First-principles data

crystal & space group & system & theory & remark & result \\
\hline
gaseous GeH2Cl⁻ & - & singlet, anion of: chlorogermyl radical & ωB97X-D3(BJ) & - & Hirshfeld charge on Ge -0.25 e; net charge on each H atom from Hirshfeld population analysis -0.16 e; Hirshfeld charge on Cl -0.43 e \\
perovskite SrZrO3 & - & (001) film at 0% biaxial strain, space group Pnma & r2SCAN+rVV10 & not checked against measurements & effective coordination number (ECoN) of Zr 6; maximum atomic displacement of Zr relative to its ideal position 0.00 Å; maximum atomic displacement of O relative to its ideal position 0.45 Å \\
the reaction SiBr3CH3* → SiBr3* + CH3* on Si-terminated C54-TiSi2(111) & - & - & RPBE//rev-vdW-DF2 & - & E$_{a}$,app (from the gas-phase reactant) 2.08 eV \\
the reaction SiH2F2* → SiH2F* + F* on Si-terminated PtSi(011) (axes b < a < c) & - & - & rev-vdW-DF2 & - & breaking F-Si bond distance at the TS 1.87 Å; magnitude of the imaginary frequency at the transition state in the rigid-slab approximation 223 cm-1; q$_{Bader}$(ads) at the TS -0.28 e; ZPVE correction to the forward barrier height -0.04 eV \\
gas-phase dissociation Et2O → CH3CH2OCH2CH2 + H & - & parent molecule: diethyl ether & PBE0-D3(BJ)//ωB97X-D3(BJ) & not checked against measurements & energy required to break the bond at T = 0 K 4.17 eV \\
Si$_{28}$B$_{6}$P$_{4}$O$_{75}$ model of BPSG with three B and two P for every 14 Si & - & reaction P=O + NH3 → P(NH2)-OH of one molecule with one P=O bond, one typical site, bond length 1.45 Å, first shell of attacked P: O at 1.45, 1.56, 1.56, 1.58 Å, first shell of double-bonded O: 1 P & rev-vdW-DF2 on r2SCAN+rVV10 geometries & the same calculation in r2SCAN+rVV10 missed its lab check on reaction energies; the glass is a bond-switching model & Δ$_{r}$E relative to the infinitely separated molecule and glass, negative if exoergic 0.77 eV \\
Ir(111), with a quarter layer of O in fcc hollows (2×2) & - & C atom (bonded to 3 H and Al; one of 2 alike) of intact adsorbed AlMe2(OiPr), coverage 0.98 per nm² & RPBE ΔSCF on r2SCAN+rVV10 geometries & its lab check passed, but had no case like this; at best metastable, as a reacted form is lower & BE(C 1s) relative to the Fermi edge with single-line experimental calibration 282.52 eV \\
scandium-doped wurtzite AlN (16.7% of cation sites) with dopants only in alternate basal planes & - & stress-free Al$_{40}$Sc$_{8}$N$_{48}$ supercell, coherent polarization reversal via the layered hexagonal structure & DFT-PBEsol & - & half the switched polarization along c 123.3 μC cm⁻² \\
dangling bond of N3≡Ga• type near the GaN(0001)/Al$_{2}$SiO$_{5}$ interface & - & 0.8 Å into the GaN from its (0001) gallium-face interface with Al$_{2}$SiO$_{5}$ (interface 1) & DFT-r2SCAN & one site in one model; one charge is only metastable; the same calculation in HSE06 failed its lab check on Si and SiC & thermodynamic charge transition level ε(0/-1) referenced to the GaN valence band maximum 2.90 eV \\
reaction MoOCl4* + SiH3* → MoOCl3* + SiH3Cl* on Mo/Si-terminated tetragonal MoSi2(110) & - & - & r2SCAN+rVV10//rev-vdW-DF2 & the same calculation in rev-vdW-DF2 missed its lab check; the barrier may be too low, as DFT didn't follow the whole path & activation barrier from reactants adsorbed at infinite separation 0.28 eV \\
4H-silicon carbide & - & H in an interstitial position, ground-state structure at each charge state q & DFT-HSE06 & not checked against measurements & lowest principal value of the defect elastic dipole, q = +1, Fermi energy at the valence-band maximum (expansion positive) -0.4 eV; elastic dipole tensor, middle principal component, q = +1, E$_{F}$ at VBM, positive if the defect expands the lattice 1.8 eV; elastic dipole tensor, max. principal value (q = +1, E$_{F}$ at VBM, > 0 for expansion) 6.9 eV \\
a-InGaZnO (In:Ga:Zn = 2:1:1) & - & O atom (neighbours In at 2.05 Å (which has 5 O), In at 2.09 Å (6 O), In at 2.29 Å (4 O); 2.26 Å from the defect) at an O vacancy holding one H (charge -1; as H on metal; the missing O was bonded to 3 In and 1 Zn; nearest metals Ga at 1.6 Å, In at 1.7 Å, In at 2.4 Å, Zn at 3.0 Å and In at 3.6 Å) & DFT-r2SCAN & not checked against measurements; a learned potential made the glass; metals trap two of the electrons, and in HSE06 such forms are almost never as stable as charge +1; without the cell's charged background, about 0.2 eV higher per unit of positive charge; with the core hole its sign may differ & initial-state O 1s core-level binding energy shift relative to the O average in the defect-free film -0.61 eV; O 1s binding energy shift without final-state effects, relative to the same atom in the absence of the defect -0.83 eV \\
wurtzite ZnO & P63mc & interstitial H next to interstitial H, charge 0, C3v symmetry & HSE06 at r2SCAN's lattice & - & length of the defect's H-H bond 0.742 Å \\
gaseous [GaMe2(OiPr)]2 & - & - & PBE0-D3(BJ) & - & electric dipole moment 0.00 D; HOMO eigenvalue -6.89 eV; computed H-L gap 6.58 eV; zero-point vibrational correction 897.1 kJ/mol; standard molar entropy at 298 K 665 J/(mol K); harmonic frequency of the strongest IR band 1157 cm-1 \\
reaction Mo(CH2CHCH2)Cp(CO)2* → Mo(CH2CHCH2)Cp(CO)* + CO* on Mo(110) precovered with 1.7 (Cp) per nm² & - & surface cell area 1.75 nm² & rev-vdW-DF2 & - & breaking Mo-C bond distance at the TS 3.01 Å; magnitude of the imaginary frequency at the transition state in the rigid-slab approximation 83 cm-1; q$_{Bader}$(ads) at the TS -2.88 e; ZPVE correction to the forward barrier height 0.00 eV \\
gas-phase dissociative ionization e⁻ + AlCl2(OPh) → AlCl2 + OPh⁺ + 2 e⁻ & - & - & ωB97M-V//ωB97X-D3(BJ) & not checked against measurements & thermodynamic energy threshold E$_{thr}$ at 0 K 12.70 eV \\
ionizing collision of an electron with a free FeOCl molecule producing FeCl + O⁺ + 2e & - & - & CCSD(T)//ωB97X-D3(BJ) & not checked against measurements; a large triples correction; a ground state's spin is unsure & thermodynamic energy threshold E$_{thr}$ at 0 K 18.30 eV \\
alpha-silicon nitride & - & Li in an interstitial position & DFT-r2SCAN & this charge state isn't settled; may be far off, from a poor partition & Bader charge of the Li atom in charge state -1 0.90 e \\
CH3N(C)CHCH2N(CH2)CH2 adsorbed on Al/Co-terminated CoAl(110) & - & - & rev-vdW-DF2 & - & shortest C-Co distance (adsorbate C, surface Co) 1.78 Å; shortest C-Al distance (adsorbate C, surface Al) 2.40 Å; shortest N-Al distance (adsorbate N, surface Al) 1.96 Å; d$_{max}$(C-N) within the adsorbate 1.50 Å; r(C–C) within the adsorbate 1.53 Å \\
the aqueous cleavage of the Ge-Si bond of Ge(SiH3)(OH)2-SiH3 (a cluster model of SiGe) by F⁻ & - & no further explicit waters, etchant at 1 mol/L, associative path & ωB97M-V/C-PCM//B3LYP-D4 & this method missed its lab check; the change with temperature is unreliable; with so few waters the separated reactants lie too high, so the etchant seems too reactive; ωB97M-V's barriers for Ge and SiGe are far above those from measured etch rates & base-10 logarithm of the per-bond Eyring rate in s⁻¹ at 80 °C and an etchant concentration of 1 mol L⁻¹ 0.7 \\
diamond cubic silicon & Fd$\bar{3}$m, cubic & defect pair of S at a substitutional site and F in an interstitial position, ground-state structure at each charge state q & DFT-r2SCAN & - & relaxation volume of the defect with charge 0 9.6 Å3; slope of the defect formation energy versus biaxial strain in the (001) plane (tensile positive) for charge state 0 -74 meV/%; dE_f/dε for uniaxial stress ∥ [110] (ε > 0 in tension, q = 0, min. over orientations) -95 meV/%; strain derivative of the defect formation energy for uniaxial stress along [110] (tensile strain positive), charge state 0, maximum over defect orientations 26 meV/% \\
non-polar orthorhombic (Pbcn) Hf0.25Zr0.75O2 with Ce on 3.12% of the cation sites & - & stress-free, one quasi-random Zr24Hf7CeO64 cell & DFT-PBEsol & - & pseudocubic short-axis length 4.991 Å; intermediate pseudo-cubic cell parameter 5.199 Å; longest pseudocubic lattice constant 5.670 Å \\
gas-phase reaction TiCp(NMe2)3 + HF → TiCpF(NMe2)2 + HNMe2 & - & - & ωB97M(2)//PBE0-D3(BJ) & not checked against measurements & reaction enthalpy ΔH$_{r}$ at T = 298 K -104.4 kJ/mol \\
amorphous In-Zn oxide (In:Zn = 1:1) & - & O atom (bonded to 4 In; 3.28 Å from the defect) at interstitial H (charge -1; as a hydroxyl; nearest metals In at 2.7 Å, In at 2.7 Å, In at 2.9 Å, In at 3.1 Å and Zn at 3.1 Å) & HSE06 on r2SCAN geometries & such values missed their lab check; a learned potential made the glass; it may ionize in a larger cell; metals trap two of the electrons, and in HSE06 such forms are almost never as stable as charge +1; includes a lasting rearrangement of the glass & ¹⁷O quadrupole coupling constant (C_Q) -1.10 MHz \\
Hf$_{0.75}$Zr$_{0.25}$O$_{2}$, tetragonal, S.G. P42/nmc & - & no applied stress, one SQS realization with cell contents Hf$_{24}$Zr$_{8}$O$_{64}$ & DFT-HSE06 & - & pseudocubic short-axis length 5.062 Å; intermediate pseudo-cubic cell parameter 5.062 Å; longest pseudocubic lattice constant 5.190 Å \\
gas-phase oxidative addition Pt(CH3)2(cod) + H2 → PtH2(CH3)2(cod) & - & cod: 1,5-cyclooctadiene & r2SCAN-D4//ωB97X-D3(BJ) & the same calculation in ωB97M-V missed its lab check on transition metals' reaction enthalpies; the path may end in a higher isomer of the product & enthalpy change of the reaction at 298 K 56.3 kJ/mol \\
amorphous SiO$_{2}$ with 4.1 OH/nm² & - & HfCl4 adsorbed on a full inhibitor layer of 1,2,4-triazole (bound by triazole + OH* → C2H2N3* + H2O; 3.4 per nm²), less one molecule per cell,, 1.45 nm² supercell & transition-state theory on rev-vdW-DF2//r2SCAN+rVV10 & not checked against measurements; one patch of a glass that a learned potential made; the slab has a lower form; with estimated vibrations & Arrhenius desorption activation energy of the intact molecule at 250 °C 1.44 eV; log10 k$_{des}$ (k$_{des}$ in s⁻¹) for desorption of the intact molecule at 150 °C 1.4; log10 k$_{des}$ (k$_{des}$ in s⁻¹) for desorption of the intact molecule at 250 °C 4.7; log10 k$_{des}$ (k$_{des}$ in s⁻¹) for desorption of the intact molecule at 350 °C 7.0 \\
bare TiN(100) & - & reaction Ru(EtCp)2 → C14H17Ru* + H* (by C-H scission, on the surface's metal atoms; Ru(EtCp)2 = bis(ethylcyclopentadienyl)ruthenium) at a full inhibitor layer of methanethiol (bound by MeSH → CH3S* + ½ H2; 6.2 per nm²), less one molecule per cell,, 1.78 nm² cell, gas at 10 Pa & transition-state theory on rev-vdW-DF2//r2SCAN+rVV10 & not checked against measurements; a higher saddle may lie on the way; with estimated vibrations & Arrhenius activation energy E$_{a}$ with the adsorbed state as initial state, T = 250 °C 2.54 eV; lg(k/s⁻¹) for the reaction starting from the adsorbed state, 250 °C -11.0; log10 of the rate constant of the reverse reaction in s⁻¹ at 250 °C 8.8; log10 γ (γ = reaction probability per collision) at 250 °C -24.6 \\
RhAl & Pm-3m & free-standing 1.89 nm thick (110) film, 9 atomic layers & DFT-r2SCAN & this method missed its lab check on elements' work functions & WF 4.95 eV \\
gaseous Si(NMe2)2(OiPr) & - & name: bis(dimethylamido)(isopropoxo)silicon & ωB97M-V//ωB97X-D3(BJ) & - & fraction of the vertically ionized orbital outside the occupied free-atom shells 5 %; hole-orbital RMS radius (vertical ionisation) 1.8 Å \\
Sr-doped wurtzite ZnO with Sr on 33.3% of cation sites & - & no applied stress, one SQS realization with cell contents Zn$_{32}$Sr$_{16}$O$_{48}$ & HSE06 on r2SCAN+rVV10 geometries & this method missed its lab check & computed bandgap energy (counting any defect levels) 3.10 eV \\
3R-stacked bilayer MoSe$_{2}$ (AbA BcB) & - & registry given bottom first, anions in caps, applied E$_{z}$ = D/ε0 with z pointing up, frozen ions, vacuum potential offset is upper side minus lower side, applied ramp subtracted & HSE06 on r2SCAN+rVV10 geometries & not checked against measurements & potential jump in a -2 V/nm applied perpendicular field -2255.7 mV; potential jump in a 0 V/nm applied perpendicular field -46.4 mV; potential jump in a 2 V/nm applied perpendicular field 2162.8 mV \\